ScPuCl6 (C2/m) | r2SCAN+rVV10 | atomic volume: 27 Å^3/atom
LaCoC$_2$ (P4$_1$) | r²SCAN | formation energy: -0.3 eV/atom
Na$_8$GeP$_4$ (Fd-3m) | r2SCAN with spin–orbit coupling | valence-band spin splitting Δ$_v$: 0.00 meV | α (VB spin splitting): 0.00 eV Å | conduction-band spin splitting Δ$_c$: 0.00 meV | spin-splitting strength α in the conduction band: 0.00 eV Å
CdPuO$_4$ (Cmmm) | r²SCAN | formation energy: -2.2 eV/atom
AcAlWO$_6$ (P-31c) | r²SCAN | m*$_{DOS}$ (electrons): 1.4 m0 | CB effective density of states at 300 K: 4.3e+19 cm^-3 | energy separation between the two lowest conduction bands: 0.03 eV | hole eff. mass: 1.4 m0 | hole DOS mass m$_{dh}$: 1.3 m0 | effective valence band density of states (300 K): 3.5e+19 cm^-3
RbCeNiF6 (P-31c) | r2SCAN+U | distance between the nearest nickel and fluorine atoms: 2.02 Å | distance between the nearest cerium and fluorine atoms: 2.31 Å | distance between the nearest rubidium and fluorine atoms: 2.82 Å
NpBr4F (I4/m) | r2SCAN+rVV10 | fluorine 2p occupation number per atom: 5.4 | normalized first moment of the occupied F 2p projected density of states about the VBM: -5.09 eV
MnFe$_7$(PO$_4$)$_8$ (Pm) | r2SCAN+U | electron effective mass at 2° from the normal to the bc plane: 6.4 m0 | electron effective mass along [010]: 22 m0
Sc$_3$Au$_4$Al$_2$ (C2/m) | r²SCAN | elastic modulus c$_{11}$: 152 GPa | elastic modulus c$_{12}$: 101 GPa | elastic modulus c$_{13}$: 81.4 GPa | elastic modulus c$_{22}$: 221 GPa | elastic modulus c$_{23}$: 85.6 GPa | elastic modulus c$_{33}$: 150 GPa
Zn$_2$(TeO$_3$)Br$_2$ (Pccn) | r2SCAN+rVV10 | electron effective mass along [010]: 3.7 m0 | conduction-band effective mass along c: 5.4 m0 | effective electron mass in the a direction: 7.9 m0
Bi$_2$MgS$_4$ (R-3m) | r2SCAN+rVV10 | V$_{zz}$(Mg): 0.32 ×10²¹ V/m² | quadrupole asymmetry parameter for magnesium: 0.00 | magnitude of the Mg quadrupole coupling constant: 1.55 MHz | highest nuclear quadrupole resonance frequency of magnesium: 0.466 MHz | V$_{zz}$(Bi): 2.07 ×10²¹ V/m² | quadrupole asymmetry parameter for bismuth: 0.00
K$_3$Tl$_2$NpS$_6$ (C2/m) | r2SCAN+rVV10 | mean atoms-in-molecules (AIM) basin volume for K: 20.8 Å^3 | mean atoms-in-molecules (AIM) basin volume for Tl: 22.1 Å^3 | mean atoms-in-molecules (AIM) basin volume for Np: 19.3 Å^3 | mean atoms-in-molecules (AIM) basin volume for S: 31.1 Å^3
NaTlO$_2$ (R-3m) | r²SCAN | elastic modulus c$_{11}$: 179 GPa | elastic modulus c$_{12}$: 79.6 GPa | elastic modulus c$_{13}$: 46.1 GPa | elastic modulus c$_{33}$: 121 GPa | elastic modulus c$_{44}$: 36.9 GPa | elastic modulus c$_{14}$: -8.7 GPa
ordered Ti$_3$In$_{0.75}$Al$_{0.25}$ (P4/mmm) | r²SCAN | B$_0$: 98 GPa
LaNi$_2$Al$_5$ (Immm) | r²SCAN | Drude plasma frequency: 4.84 eV | Fermi-surface rms average of v$_F$: 6.99 ×10⁵ m/s | ρ$_0$ × λ: 15.5 ×10⁻¹⁶ Ω m² | ħω_p,min: 4.34 eV | plasma frequency along the direction where it is highest: 5.30 eV | product of resistivity and electron mean free path along the most favourable axis: 12.7 ×10⁻¹⁶ Ω m²
CrIr$_5$ (Cmmm) | r2SCAN with spin–orbit coupling | magneto-crystalline anisotropy energy density K$_{MCA}$: 4.66 MJ/m³ | magnetic anisotropy energy (MAE): 2.4 meV per magnetic atom | total spin magnetisation (μ₀M_spin): 0.16 T
RbNaNiP$_2$ (Cmcm) | r²SCAN | atomic volume: 22 Å^3/atom
CsLiCeS$_3$ (P2$_1$/m) | r2SCAN+rVV10 | formation energy: -1.8 eV/atom
Sr$_2$CuAg$_2$ (C2/m) | r²SCAN | interband contribution to ε$_2$ at 3 eV: 4.6 | interband contribution to ε$_2$ at 5 eV: 2.1
RaCdGe (P6$_3$/mmc) | r²SCAN | bandgap calculated with spin–orbit coupling (SOC): 0.00 eV
C$_8$H$_9$N$_3$O$_2$ (P-1) | r2SCAN+rVV10 | elastic modulus c$_{24}$: -0.8 GPa | elastic modulus c$_{25}$: -0.3 GPa | elastic modulus c$_{26}$: 1.4 GPa | elastic modulus c$_{34}$: -0.6 GPa | elastic modulus c$_{35}$: 1.1 GPa | elastic modulus c$_{36}$: 5.9 GPa
Ir3InAl2 (P4/mmm) | r²SCAN | distance between the nearest iridium and aluminum atoms: 2.56 Å | distance between the nearest iridium and indium atoms: 2.86 Å
Na$_4$LiPu$_3$O$_{12}$ (Im-3m) | r²SCAN | magnetic polarization J: 0.12 T
Ge$_4$SiSe$_6$ (Cc) | r2SCAN+rVV10 | theoretical smallest direct gap: 1.44 eV